Computed values

* ordered Hf₀.₅Zr₀.₅O₂ (space group P2₁), Pd interstitial defect, atomically ordered alloy, each species in equilibrium with its pure elemental phase: HSE06 (remark: a lower state may be missing; a hybrid suits this metal reservoir poorly; not checked against measurements) formation energy with the Fermi level at midgap 5.07 eV, thermodynamically stable charge state at EF = E_VBM + Eg/2 1 e, formation energy (charge +4, Fermi level at VBM) -2.68 eV, formation energy (charge +2, Fermi level at VBM) -0.32 eV, formation energy (charge +1, Fermi level at VBM) 2.20 eV, formation energy (charge 0, Fermi level at VBM) 5.13 eV
* luzonite-type Ga₀.₇₅Al₀.₂₅As, Ga-site La, atomically ordered alloy, each species in equilibrium with its pure elemental phase: HSE06 (remark: a hybrid suits this metal reservoir poorly; not checked against measurements) formation energy with the Fermi level at midgap 0.16 eV, thermodynamically stable charge state at EF = E_VBM + Eg/2 0.00 e, formation energy (charge 0, Fermi level at VBM) 0.16 eV
* trigonal tellurium, K interstitial defect, each chemical potential set to the energy per atom of the pure element: HSE06 (remark: an unsure finite-size correction; a lower state may be missing; not checked against measurements) formation energy with the Fermi level at midgap 0.06 eV, thermodynamically stable charge state at EF = E_VBM + Eg/2 1 e, formation energy (charge +1, Fermi level at VBM) -0.24 eV
* rhombohedral BTO, O-site N, each chemical potential set to the energy per atom of the pure element: r²SCAN with HSE06 band edges (remark: not checked against measurements) formation energy with the Fermi level at midgap 4.98 eV, thermodynamically stable charge state at EF = E_VBM + Eg/2 -1 e
* ordered Mg₀.₂₅Zn₀.₇₅Se (space group P4̄3m), Mg-site Sn, atomically ordered alloy, each species in equilibrium with its pure elemental phase: HSE06 (remark: not checked against measurements) formation energy with the Fermi level at midgap 2.95 eV, thermodynamically stable charge state at EF = E_VBM + Eg/2 2 e, formation energy (charge +2, Fermi level at VBM) 0.31 eV, formation energy (charge +1, Fermi level at VBM) 1.75 eV, formation energy (charge 0, Fermi level at VBM) 3.50 eV
* Mg3CdTe4 (space group P-43m), Ge on Cd's site, an ordered alloy, with the pure elements as reservoirs: r²SCAN+rVV10 with HSE06 band edges (remark: not checked against measurements) formation energy with the Fermi level at midgap 1.83 eV, thermodynamically stable charge state at EF = E_VBM + Eg/2 0.00 e
* stibnite Sb2S3 (space group Pnma), interstitial As, with the pure elements as reservoirs: r²SCAN+rVV10 with HSE06 band edges (remark: a lower state may be missing; not checked against measurements) formation energy with the Fermi level at midgap 1.38 eV, thermodynamically stable charge state at EF = E_VBM + Eg/2 1 e
* ordered GeSe₀.₂₅S₀.₇₅ (space group P1̄), Ge-site W, ordered alloy, Wyckoff position 2i, CN = 3 (S), d_avg = 2.44 Å, Δμ = 0 relative to the pure elements: r²SCAN+rVV10 with HSE06 band edges (remark: not checked against measurements) formation energy with the Fermi level at midgap 1.81 eV, thermodynamically stable charge state at EF = E_VBM + Eg/2 0.00 e
* wurtzite beryllia (space group P6₃mc), Be-site Re, each chemical potential set to the energy per atom of the pure element: rev-vdW-DF2 with HSE06 band edges (remark: not checked against measurements) formation energy with the Fermi level at midgap 11.44 eV, thermodynamically stable charge state at EF = E_VBM + Eg/2 1 e
* Si₂CN₄ (silicon carbodiimide nitride) (space group Aea2), C-site vanadium, each chemical potential set to the energy per atom of the pure element: r²SCAN with HSE06 band edges (remark: not converged with the cell's size; not checked against measurements) formation energy with the Fermi level at midgap 1.28 eV, thermodynamically stable charge state at EF = E_VBM + Eg/2 0.00 e
* galena (lead(II) sulfide), Pb-site Ru, each chemical potential set to the energy per atom of the pure element: rev-vdW-DF2 with HSE06 band edges (remark: not checked against measurements) formation energy with the Fermi level at midgap 2.58 eV, thermodynamically stable charge state at EF = E_VBM + Eg/2 1 e
* YAl3N4 (space group Cm), Au on Al's site, an ordered alloy, on the 2a site with 4 N neighbours at a mean 1.96 Å, with the pure elements as reservoirs: r²SCAN with HSE06 band edges (remark: not checked against measurements) formation energy with the Fermi level at midgap 5.51 eV, thermodynamically stable charge state at EF = E_VBM + Eg/2 -2 e
* zincblende aluminum antimonide, Al-site Nb, each chemical potential set to the energy per atom of the pure element: rev-vdW-DF2 with HSE06 band edges (remark: not checked against measurements) formation energy with the Fermi level at midgap 2.65 eV, thermodynamically stable charge state at EF = E_VBM + Eg/2 0.00 e
* ordered Ga₀.₈₇₅Al₀.₁₂₅As (space group F4̄3m), Ga-site Fe, ordered alloy, 24g site with 4-fold As coordination, mean distance 2.46 Å, atoms exchanged with the pure elemental phases: r²SCAN with HSE06 band edges (remark: not checked against measurements) formation energy with the Fermi level at midgap 1.61 eV, thermodynamically stable charge state at EF = E_VBM + Eg/2 -1 e
* ordered ZnSe₀.₂₅S₀.₇₅ (space group P4̄3m), Zn-site Pb, atomically ordered alloy, each species in equilibrium with its pure elemental phase: r²SCAN with HSE06 band edges (remark: not checked against measurements) formation energy with the Fermi level at midgap 2.03 eV, thermodynamically stable charge state at EF = E_VBM + Eg/2 0.00 e
* rhombohedral Bi2Te3 (space group R-3m), interstitial O, with the pure elements as reservoirs: HSE06 (remark: a lower state may be missing; not checked against measurements) formation energy with the Fermi level at midgap -0.17 eV, thermodynamically stable charge state at EF = E_VBM + Eg/2 0.00 e, formation energy (charge 0, Fermi level at VBM) -0.17 eV, formation energy (charge -2, Fermi level at VBM) 0.95 eV
* zinc-blende ZnS (space group F-43m), Au on Zn's site, with the pure elements as reservoirs: rev-vdW-DF2 with HSE06 band edges (remark: not checked against measurements) formation energy with the Fermi level at midgap 2.55 eV, thermodynamically stable charge state at EF = E_VBM + Eg/2 -1 e
* ordered In₀.₅Al₀.₅P (space group P4̄m2), In-site As, each chemical potential set to the energy per atom of the pure element: r²SCAN with HSE06 band edges (remark: not checked against measurements) formation energy with the Fermi level at midgap 2.33 eV, thermodynamically stable charge state at EF = E_VBM + Eg/2 0.00 e
* ordered GeSe₀.₇₅S₀.₂₅ (space group P1̄), H interstitial defect, atomically ordered alloy, each species in equilibrium with its pure elemental phase: r²SCAN+rVV10 with HSE06 band edges (remark: a lower state may be missing; not checked against measurements) formation energy with the Fermi level at midgap 0.65 eV, thermodynamically stable charge state at EF = E_VBM + Eg/2 1 e
* cubic BAs (space group F-43m), interstitial Pt, with the pure elements as reservoirs: HSE06 (remark: a lower state may be missing; a hybrid suits this metal reservoir poorly; not checked against measurements) formation energy with the Fermi level at midgap 5.13 eV, thermodynamically stable charge state at EF = E_VBM + Eg/2 0.00 e, formation energy (charge +1, Fermi level at VBM) 4.89 eV, formation energy (charge 0, Fermi level at VBM) 5.13 eV
* cubic La2O3 (space group Ia-3), interstitial K, with the pure elements as reservoirs: rev-vdW-DF2 with HSE06 band edges (remark: a lower state may be missing; not checked against measurements) formation energy with the Fermi level at midgap 1.18 eV, thermodynamically stable charge state at EF = E_VBM + Eg/2 1 e
* ordered Mg₀.₅Zn₀.₅Se (space group P4̄m2), Pd interstitial defect, atomically ordered alloy, each species in equilibrium with its pure elemental phase: rev-vdW-DF2 with HSE06 band edges (remark: a lower state may be missing; not checked against measurements) formation energy with the Fermi level at midgap 1.18 eV, thermodynamically stable charge state at EF = E_VBM + Eg/2 0.00 e
* orthorhombic PZO, Pb-site Hf, lattice site 4g, 4 bonds to O averaging 2.50 Å, μ = μ(pure element) for each exchanged species: HSE06 (remark: a hybrid suits this metal reservoir poorly; not checked against measurements) formation energy with the Fermi level at midgap -5.01 eV, thermodynamically stable charge state at EF = E_VBM + Eg/2 2 e, formation energy (charge +2, Fermi level at VBM) -8.94 eV, formation energy (charge 0, Fermi level at VBM) -2.39 eV
* tellurantimony (antimony(III) telluride), Sb-site Ag, each chemical potential set to the energy per atom of the pure element: HSE06 (remark: an unsure finite-size correction; not checked against measurements) formation energy with the Fermi level at midgap -0.34 eV, thermodynamically stable charge state at EF = E_VBM + Eg/2 -2 e, formation energy (charge -2, Fermi level at VBM) 0.14 eV